Q: What does r2SCAN give for hexagonal Ga$_2$InMg$_3$Gd$_3$ (P$\bar{6}$2m)?
A: The V/N is 23.9 Å3/atom.